{"formula": "ordered Ga0.5Al0.5P0.5Sb0.5(11-20)", "sg": "R3m, #160", "case": "4.1-Å-thick slab", "xc": "DFT (LDA)", "valence band maximum below the vacuum level [eV]": 5.6}
{"formula": "IrSn", "sg": "P-3m1, #164", "case": "neutral vacancy on the Ir sublattice (V_Ir), 36 atoms per supercell", "xc": "DFT-PBE", "mean outward relaxation of the nearest neighbours around the defect [angstrom]": -0.028, "maximum host-atom displacement [angstrom]": 0.063}
{"formula": "SrCdSi3(100)", "sg": "I4mm, #107", "case": "9.3-Å-thick slab", "xc": "DFT-PBE", "surface energy [J m-2]": 0.5}
{"formula": "InGaPAs", "sg": "R3m", "case": "(11-20) surface, 4.1 Å film", "xc": "DFT-HSE06", "EA [eV]": 3.3}
{"formula": "monoclinic GeP", "case": "atomically thin sheet, 1L", "xc": "PBE0@PBE", "EA [eV]": 3.3}
{"formula": "In2SbI", "sg": "P63mc, #186", "xc": "PBE+D3(BJ)", "computed band gap [eV]": 0.5}
{"formula": "Ir", "sg": "Cmcm", "xc": "DFT (LDA)", "DOS within ~0.4 eV of EF [states/eV per atom]": 1.175}
{"formula": "RbBF4", "sg": "Cmcm, #63", "case": "neutral vacancy on the F sublattice (V_F) (site 2 of 2), 36 atoms per supercell, pure elements as reference", "xc": "DFT-r2SCAN", "remark": "doubtful: it includes the strain energy of another functional's geometry", "formation energy E_f [eV]": 6.6}